Ga2SeS, neutral Se vacancy in a sheet, 48-atom cell | DFT (LDA) | electron affinity χ 4.20 eV
cadmium mercury telluride Cd2Hg3Te5 in R3m | revPBE+D3(BJ) (remark: doubtful: it includes the strain energy of another functional's geometry) | formation enthalpy -0.13 eV/atom
Bi1 Br2 Cl2 Li1 in Cmmm | PBE0@PBE | calculated VBM–CBM gap 4.19 eV
cobalt metal in Fm-3m, substitutional manganese dopant (Mn_{Co}), 3.7% Mn | PW91 | N(E) within ~0.4 eV of EF 1.249 states/eV per atom | spin polarisation in the vicinity of the Fermi level -47.99 % | net spin magnetisation per cell 44.47 Bohr magnetons | largest on-site spin moment 2.698 Bohr magnetons
zinc tin antimonide in I-42d, germanium substituting for antimony (Ge_{Sb}), 1 in 16 | MACE-MPA-0 (machine-learned potential) | ΔE_sub 0.37 eV
rock-salt lanthanum monotelluride(110) surface in Fm-3m, 6.8 Å film | DFT-PBEsol | work function φ 2.75 eV
Br2 P1 Rb1 Ti1(11-20) surface in P-6m2, 8.4 Å film | DFT-PBE | ionization potential 4.15 eV
sodium tetraselenophosphate(100) surface in P-42_1c, 7.4 Å film | DFT-PBE | calculated VBM–CBM gap 1.96 eV
intermetallic SrZn3Cu2 in P6/mmm | DFT-PBE | N(E) within ~0.4 eV of EF 0.475 states/eV per atom
barium manganese cobalt oxide Ba2MnCoO6 in P-3m1 | WC | magnetic moment per atom 0.20 μ_B/atom
intermetallic AgCuAl(11-20) surface in R3m, 4.3 Å film | DFT-PBE | work function φ 4.45 eV
Ge1 Se4 Sn1 in I-4, iron substituting for tin (Fe_{Sn}), 1 in 5 | PET-OMat-S (machine-learned potential) | ΔE_sub 1.23 eV
4H-germanium(0001) surface, 6.6 Å film, hydrogen-capped | MACE-MPA-0 (machine-learned potential) | surface energy referenced to the bulk and molecular H2 0.300 J/m2
Br1 P1 Zn2 in P3m1 | PBE+D3(BJ) | second-order elastic constant C44 6.14 GPa | Voigt-Reuss-Hill Poisson ratio ν_VRH 0.327
C1 Ge2 Si1(11-20) surface in P3m1, 7.1 Å film | DFT-PBEsol (remark: doubtful: the gap is so narrow that the bands may be crossed or inverted) | calculated minimum vertical band gap 0.529 eV
zirconium niobium carbide ZrNb2C3 in Immm | DFT-PBE | ρ 7.345 g/cm³ | mean distance to the closest neighbouring atom 2.258 Å | cell parameter a 3.217 Å | unit-cell edge length b 4.558 Å | cell parameter along the c axis 9.654 Å | average distance from Zr to its 6 nearest neighbors 2.298 Å